Simulation summary

r²SCAN run on ScAl₂B₆ [P6/mmm, no. 191] finished: energy of formation = -0.34 eV/atom
r2SCAN, harmonic run on Sc₁₁Cu₄Al₉ [Cmmm, no. 65] finished: lowest optical phonon at Γ (negative if imaginary) by r2SCAN = 84 cm⁻¹, highest phonon at Γ without the LO shift by r2SCAN = 331 cm⁻¹, lowest phonon among the waves that double the cell (negative if imaginary) by r2SCAN = -46 cm⁻¹, most imaginary phonon (negative, or 0 if there is none) by r2SCAN = -46 cm⁻¹, top of the phonon spectrum by r2SCAN = 343 cm⁻¹